Computed values

| compound | system | method | Si-Si distance at the transition state (a bond that the reaction forms, shorter of two) [Å] | Si-Si distance at the transition state (a bond that the reaction forms, longer of two) [Å] | Si-Si distance at the transition state (a bond that the reaction breaks) [Å] |
|---|---|---|---|---|---|
| otherwise Cl-covered Si(001)-2×1 | reaction Si(SiH3)4(g) → Si(SiH3)3* + SiH3* (dissociative adsorption) at the two atoms of one dimer (bare Si and bare Si), 2.36 nm² cell | r2SCAN+rVV10 | 2.48 | 2.81 | 2.48 |